Simulation summary

When an In atom (bonded to 6 O; 3.95 Å from the defect) at an O vacancy (charge 0; the missing O was bonded to 2 In and 1 Ga; nearest metals In at 1.4 Å, Ga at 1.8 Å, In at 2.9 Å, In at 3.3 Å and Zn at 3.5 Å) in amorphous indium gallium zinc oxide with an atomic ratio of In:Ga:Zn = 3:1:1 is calculated with DFT-r2SCAN (remark: such values missed their lab check, which had only other elements; a learned potential made the glass; includes a lasting rearrangement of the glass), the quadrupole coupling C_Q of ¹¹⁵In is 138 MHz and the field-gradient asymmetry η is 0.20.
We ran LAK with a full core hole on r²SCAN geometries on an O atom (neighbours Ga at 1.82 Å (which has 4 O), Ga at 1.86 Å (4 O), Zn at 2.02 Å (4 O); 2.41 Å from the defect) at an O vacancy (charge +2; the missing O was bonded to 3 Ga and 1 Zn; nearest metals Ga at 2.1 Å, Zn at 2.3 Å, Ga at 2.4 Å, Ga at 2.4 Å and Ga at 3.1 Å) in amorphous InGaZnO4 with a low mass density of 5.53 g cm⁻³ (broadening of 1 eV, energy axis shifted so the ZnO peak matches experiment) (remark: such values missed their lab check; a learned potential made the glass) and found that its onset of the O K-edge absorption (where the cross-section reaches 0.25 Mb) is 532.48 eV, its centroid of the O K-edge absorption (over 528 to 548 eV) is 538.41 eV and its peak energy of the O K-edge absorption (the only peak) is 534.3 eV.
We ran DFT-r2SCAN on ZnTe (F-43m) with 6.25% of the Zn atoms replaced by Li (1.1×10²¹ cm⁻³) (without spin-orbit coupling, r2SCAN+rVV10 cell size and shape kept as before doping, periodically spaced neutral dopants) (remark: not checked against measurements) and found that its band velocity relative to the undoped band's (corrected for the array's band folding, at the Fermi surface) is 0.94, its spectral weight kept by the unfolded band (at the Fermi surface) is 93 %, its share of the band on Li (at the Fermi surface) is 0.8 % and its share of the band on the replaced atom before doping (at the Fermi surface) is 1.1 %.
We ran DD-PBE0 on HSE06 geometries on a nearest-neighbor Si_Zr–Ga_Zr pair in monoclinic zirconium(IV) oxide (charge state 0, total spin 1/2, approximate point group C1) (remark: a lower, rearranged state exists) and found that its net spin on all the Ga atoms is 0.00 electrons, its net spin on all the O atoms is 1.02 electrons, its net spin on all the Si atoms is -0.01 electrons and its net spin on all the Zr atoms is -0.02 electrons.
We ran ωB97X-D3(BJ) on the transition state of the gas-phase ligand exchange InCl3 + Si(CH3)3(N(CH3)2) → In(N(CH3)2)Cl2 + SiCl(CH3)3 (singlet path) and found that its In-Cl distance (breaking bond) is 2.50 Å, its In-Cl Mayer bond order (breaking bond) is 0.47, its Si-N distance (breaking bond) is 2.39 Å, its Si-N Mayer bond order (breaking bond) is 0.34, its In-N distance (forming bond) is 2.09 Å and its In-N Mayer bond order (forming bond) is 0.65.
When the band of the symmetric Si-N stretch of NH bonded to two Si (mixed with the rock of CH3 bonded to Si; Si-C stretch of CH3 bonded to Si; one mode per cell) at the reacting site after the step N-H* + SiMe3(NMe2) → N-SiMe3* + HNMe2 on Si(100)-(2×1), with one NH2 and one H on each dimer, and every NH2 on the same side of the row (1.2 nm² cell) is calculated with DFT-PBEsol (remark: not checked against measurements; the product may have lower forms; rough, from few k-points), the infrared intensity (per cell, summed over both in-plane directions) is 7.8 km/mol.
We ran r²SCAN+rVV10//rev-vdW-DF2 on the reaction SiF2I2* → SiF2I* + I* on Co/Si-terminated CoSi2(110) (remark: the same calculation in rev-vdW-DF2 missed its lab check) and found that its activation barrier from the adsorbed reactant is 0.20 eV and its energy of the transition state relative to the gas-phase reactant is -0.69 eV.
We ran DFT-PBEsol on interfacial Ni in the Mo(110)/Ta-TaN(0001) coincidence interface (Ta-terminated TaN, WC structure type) (Γ = 1/1.05 atoms/nm², 15:14 interface supercell, twisted by 0.4°, TaN lattice strained 1.4% and -0.7%) (remark: the same calculation in r2SCAN missed its lab check; an idealized interface, with no sites tried inside the TaN) and found that its Rice-Wang change in the work of separation per solute atom (negative if embrittling) (solute on the Mo fracture surface) is -0.32 eV.
We ran r²SCAN+rVV10 on the reaction Zn-O + HCl → Zn-Cl + H-O of one molecule with one Zn-O bond in Zn2SiO4 with an amorphous structure (at one 3.36 Å bond picked for a low transition state, with the attacked Zn bonded to 3 O, and the leaving O to 1 Si and 2 Zn at angles of 64°, 113° and 139° to the bond, in the product) (remark: a learned potential made the glass; other bonds change too; the molecule falls apart with no barrier; the attacked bond doesn't fully break) and found that its Bader charge of the attacked Zn is 1.30 e, its Bader charge of the leaving O is -1.49 e, its Bader charge of the molecule's Cl is -0.63 e and its Bader charge of the transferred H is 0.69 e.
We ran HSE06 on r²SCAN geometries on Li interstitial at the Si-core 30° basal Shockley partial dislocation in carborundum in #186 (4H polytype, Burgers vector 1/3⟨1-100⟩, line along ⟨11-20⟩, glide plane (0001), core structure: glide set, with its core atoms paired along the line, one defect per 12.3 Å of line) (remark: the same calculation in r2SCAN missed its lab check in Si) and found that its binding energy to the dislocation (positive if they attract, Fermi level 0.72 eV above the valence band) is 0.84 eV and its binding energy to the dislocation (positive if they attract, Fermi level 2.96 eV above the valence band) is 0.84 eV.
We ran HSE06 (partly with r²SCAN force constants) + T-matrix and Boltzmann transport on an As_In center in zinc blende indium monophosphide in #216 (net charge: +1, unpaired electrons: 1, free-carrier scattering omitted) (remark: the same calculation in r2SCAN missed its lab check on dopants that give free carriers; the defect's scattering is probably a little low; leaves out scattering by the defect's spin or reorientation; from a small supercell, whose images affect the defect strongly) and found that its lattice thermal conductivity at 300 K (1e17 defects/cm³) is 70.8 W/(m K), its lattice thermal conductivity at 300 K (1e18 defects/cm³) is 64.4 W/(m K), its lattice thermal conductivity at 300 K (1e19 defects/cm³) is 43.5 W/(m K), its lattice thermal conductivity at 300 K (1e20 defects/cm³) is 20.4 W/(m K) and its lattice thermal conductivity at 300 K (1e21 defects/cm³) is 7.76 W/(m K).
When OH⁻-driven cleavage of the Si-O linkage of Si(OH)3-OH in water (1 further explicit water, etchant at 1 mol/L, associative path) is calculated with ωB97M-V/SMD//B3LYP-D4 (remark: this method missed its lab check; the change with temperature is unreliable; with so few waters the barrier may be far off), the Gibbs energy barrier at 80 °C (largest rise from the reactants or any minimum reached first) is 48.9 kJ/mol and the log10 of the Eyring rate per bond in s⁻¹ (80 °C, 1 mol/L of etchant) is 5.6.
We ran DFT-HSE06 on Li on As's site in As2Se3 in C2/m (on the 4i site with 6 Se neighbours at a mean 2.68 Å) (remark: a further charge may be stable; this method missed its lab check) and found that its highest stable charge is 0.00 e and its lowest stable charge is -2 e.
We ran PBE0-D3(BJ)//ωB97X-D3(BJ) on an intermediate in the gas-phase ligand-exchange reaction MoH(O)2Br + BH3 → MoH2(O)2 + BH2Br (singlet, with both the reactant and the product bonds) (remark: not checked against measurements) and found that its enthalpy at 298 K relative to the separated reactants is -93.1 kJ/mol.
When an O atom (bonded to 1 In and 2 Ga at 1.84 to 2.13 Å) in non-crystalline In-Ga oxide of metal composition In:Ga = 1:2 (pristine structure from quench run 5) is calculated with LAK on r²SCAN geometries (remark: such values missed their lab check; a learned potential made the glass), the quadrupole coupling C_Q of ¹⁷O is 5.01 MHz.
When the reaction O-H* + La(iPrCp)3 → O-La(iPrCp)2* + iPrCpH (first ligand exchange) on α-cristobalite SiO2(101) with 4.9 single silanols per nm² (1.63 nm² cell) is calculated with r²SCAN+rVV10 (remark: crowded by its periodic images), the H-C distance at the transition state (a bond that the reaction forms) is 1.37 Å, the La-O distance at the transition state (a bond that the reaction forms) is 2.46 Å, the O-H distance at the transition state (a bond that the reaction breaks) is 1.28 Å, the La-C distance at the transition state (a bond that the reaction breaks, shortest of 5) is 2.88 Å, the La-C distance at the transition state (a bond that the reaction breaks, longest of 5) is 3.10 Å and the lower bound on the transition state's imaginary frequency is 1146 cm-1.
We ran DFT (LDA) on a rutile cell of 16 TiO2 formula units with 1 Ti replaced with Pb and 2 H inserted interstitially (lowest-energy config. found, stress = 0, SG P1, ideal rutile axes, a ≤ b) (remark: the same calculation in r2SCAN+rVV10 missed its lab check; the rutile cell can't hold a distortion that may lower it; undoped rutile TiO2 comes out much too soft) and found that its soft-mode frequency along a is 68 cm-1, its soft-mode frequency along b is 189 cm-1 and its soft-mode frequency along c is 84 cm-1.
We ran HSE06 on r²SCAN+rVV10 geometries on substoichiometric polar Pca2_1 Hf0.5Zr0.5O2 with uncompensated oxygen vacancies occupying 1.56% of the O sublattice (coherent with the (111) plane of the polar phase at 0% biaxial strain, in its own most stable orientation, one SQS supercell (Hf16Zr16O63)) (remark: not checked against measurements) and found that its highest filled level relative to the polar Pca21 film's (aligned at the anions) is -0.01 eV and its lowest empty level relative to the polar Pca21 film's (aligned at the anions) is 0.00 eV.
When the aqueous cleavage of the Si-O bond of Si(OH)3-OC(O)CH3 (a cluster model of deposited SiO2) by water (microsolvated by 3 additional waters, in pure water, associative channel) is calculated with ωB97M-V/SMD//B3LYP-D4 (remark: this method missed its lab check; rough, as its top isn't a saddle), the Gibbs energy barrier at 25 °C (largest rise from the reactants or any minimum reached first) is 46.6 kJ/mol and the log10 of the Eyring rate per bond in s⁻¹ (25 °C, in pure water) is 4.6.
We ran DFT-r2SCAN on vacancy-assisted sodium migration in columbium carbide in #225 (substitutional on the Nb site, paired with V_Nb) and found that its Bader charge of Na (in the lowest state) is 0.80 e, its magnetic moment of Na (in the lowest state) is 0 μB, its relaxation volume (in the lowest state) is -1.5 Å³ and its shortest Na-C distance (in the lowest state) is 2.32 Å.
When an O atom (bonded to 3 In and 1 Ga; 3.99 Å from the defect) at interstitial H (charge +1; as a hydroxyl; nearest metals Ga at 2.2 Å, In at 2.6 Å, In at 2.6 Å, In at 2.7 Å and In at 2.7 Å) in non-crystalline In-Ga oxide of metal composition In:Ga = 3:1 is calculated with LAK on r²SCAN geometries (remark: such values missed their lab check; a learned potential made the glass), the quadrupole coupling C_Q of ¹⁷O is 2.46 MHz.
When Ir-site Ag in amorphous Ir45Ta55 (avg. over sites) is calculated with DFT-r2SCAN (remark: a learned potential made the glass), the Bader charge of Ag is -0.48 e, the Bader volume of Ag is 16.1 Å³, the magnetic moment of Ag is 0 μB and the distance from Ag to its nearest atom is 2.66 Å.
When Ni3Sn4 in #12 (Ni3Sn4-type structure, b < c < a setting, β = 105°, uniaxial tension along [001], all other stress components relaxed) is calculated with DFT-r2SCAN, the lowest phonon frequency (over a small supercell's wavevectors without the translations, negative if imaginary, at 8.8% tensile strain) is 1.74 THz.
We ran harmonic transition-state theory on r²SCAN+rVV10//rev-vdW-DF2 on the reaction BF2* → BF* + F* on Pt(111) (remark: the same calculation in rev-vdW-DF2 missed its lab check on barriers) and found that its log10 of the forward rate constant in s⁻¹ (200 °C) is -1.2, its log10 of the forward rate constant in s⁻¹ (300 °C) is 1.1, its log10 of the forward rate constant in s⁻¹ (400 °C) is 2.8 and its log10 of the backward rate constant in s⁻¹ (300 °C, per site at unit coverages) is 10.2.